DFT results

process NI3(g) + e⁻ → NI2(g) + I⁺(g) + 2e⁻
functional: PBE0-D3(BJ)//ωB97X-D3(BJ)
remark: not checked against measurements
reaction threshold energy from thermochemistry at 0 K: 11.24 eV

unpassivated clean GaSb(110) surface, reaction Sn (adatom) + Ga (top layer) → Sn (top layer) + Ga (adatom) (an adatom's exchange into the top layer), slab model with a 1.58 nm² lateral cell
functional: RPBE//r2SCAN+rVV10
remark: not checked against measurements
activation energy: 0.95 eV
ΔE‡_rev: 1.11 eV